{"formula": "amorphous In-Zn mixed oxide with a molar In-to-Zn ratio of 5:1", "case": "O atom (bonded to 2 In and 2 Zn; 2.72 Å from the defect) at an O vacancy holding one H (charge +1; as H on metal; the missing O was bonded to 2 In and 2 Zn; nearest metals Zn at 1.9 Å, In at 2.2 Å, In at 2.3 Å, Zn at 2.7 Å and In at 3.8 Å)", "xc": "r²SCAN", "remark": "not checked against measurements; a learned potential made the glass; without the cell's charged background, about 0.2 eV higher per unit of positive charge; with the core hole its sign may differ", "O 1s binding energy shift in the initial-state approximation, relative to the O mean in the pristine film [eV]": 0.40, "O 1s binding energy shift without final-state effects, relative to the same atom in the absence of the defect [eV]": 0.42}
{"formula": "amorphous multicomponent oxide with In, Ga and Zn cations in a mole ratio of 5:1:6", "case": "O atom (bonded to 4 Zn; 3.09 Å from the defect) at interstitial H (charge +1; as a hydroxyl; nearest metals Zn at 2.4 Å, Ga at 2.6 Å, Zn at 2.6 Å, Zn at 2.7 Å and In at 2.8 Å)", "xc": "r²SCAN", "remark": "not checked against measurements; a learned potential made the glass; without the cell's charged background, about 0.2 eV higher per unit of positive charge; with the core hole its sign may differ", "O 1s binding energy shift in the initial-state approximation, relative to the O mean in the pristine film [eV]": 0.16, "O 1s binding energy shift without final-state effects, relative to the same atom in the absence of the defect [eV]": 0.07}